First-principles data

CV2 (P-3m1), Au substituting for V, 1 in 18 by HSE (remark: doubtful: it includes the strain energy of another functional's geometry) => substitutional energy 3.3 eV
kyanite (Al2O5Si), copper dopant on a silicon site (Cu_Si) (site 2 of 2), substituted fraction x = 1/8 by optB88-vdW (remark: doubtful: it includes the strain energy of another functional's geometry) => substitutional energy 9.8 eV
ZrMo3S5Te3 (P3m1), As substituting for S (site 4 of 5), 1 in 20 by r2SCAN+D3(BJ) => substitutional energy 2.4 eV
2H-tungsten disulphide, lithium dopant on a tungsten site (Li_W), substituted fraction x = 1/8 by r2SCAN+D3(BJ) => substitutional energy 4.0 eV